Computed values

ωB97X-D3(BJ) run on gas-phase protonolysis TS for Nb(OH)2Cl3 + H2O → Nb(OH)3Cl2 + HCl, on the singlet potential energy surface finished: absolute value of the imaginary frequency = 364 1/cm, Σq_Hirshfeld (atoms of reactant 1) = 0.06 e
ωB97X-D3(BJ) run on gas-phase protonolysis TS for MoCl5 + PH3 → Mo(PH2)Cl4 + HCl, doublet pathway finished: absolute value of the imaginary frequency = 909 1/cm, Σq_Hirshfeld (atoms of reactant 1) = -0.14 e, fragment spin population of reactant 1 = 1.04
ωB97X-D3(BJ) run on gas-phase protonolysis TS for RuO(NH2)F3 + NH3 → RuO(NH2)2F2 + HF, on the singlet potential energy surface finished: absolute value of the imaginary frequency = 592 1/cm, Σq_Hirshfeld (atoms of reactant 1) = -0.14 e
ωB97X-D3(BJ) run on TS of the oxidative addition CoH(PF3)3(g) + SiH2Cl2(g) → CoH(SiH2Cl)Cl(PF3)3(g), on the singlet potential energy surface finished: absolute value of the imaginary frequency = 101 1/cm, Σq_Hirshfeld (atoms of reactant 1) = 0.09 e